We ran MACE-MPA-0 (machine-learned potential) on ordered NiP0.5As0.5 [Amm2] and found that its relative energy vs. the Amm2 ordering with 39% heteroatomic pairs is 11.75 meV atom⁻¹.